DFT results

Crystal & Space group & System & Method & Remark & Result \\
\hline
Cs2InScH6 & Fm-3m & on the lattice of Cs2InAlH6 & DFT (PBEsol) & - & harmonic mean of the directional hole effective masses 0.504 mₑ \\
HfZrSnGeO8 & I-4, No. 82 & - & DFT (PBE) & - & harmonic mean of the directional hole effective masses 2.845 mₑ \\
NaAgS & Pnma & at 8 GPa & DFT (PBE) & doubtful: the gap is so narrow that the bands may be inverted & harmonic mean of the directional hole effective masses 0.190 mₑ \\
MgZn2Te3 & P6_3mc, No. 186 & fixed CdZn2Te3 cell & PBE+D3(BJ) & - & harmonic mean of the directional hole effective masses 0.273 mₑ \\
Al2CS & R3m, No. 160 & - & DFT (PBE) & - & harmonic mean of the directional hole effective masses 0.482 mₑ; isotropic shear modulus μ (Hill approximation) 58.21 GPa; E_Hill 143.1 GPa; elastic stiffness coefficient c11 217.7 GPa; elastic stiffness coefficient c12 60.73 GPa \\
Mg3CdZn4O8 & Pm, No. 6 & +2% [001] uniaxial strain & PBE+D4 & - & harmonic mean of the directional hole effective masses 0.676 mₑ \\
ScCu3Se3 & R-3, No. 148 & - & r2SCAN meta-GGA & - & harmonic mean of the directional hole effective masses 0.337 mₑ \\
Li2SiO3 & Cmc21 & -1.6% biaxial strain in the (100) plane & DFT (PBE) & - & harmonic mean of the directional hole effective masses 2.275 mₑ \\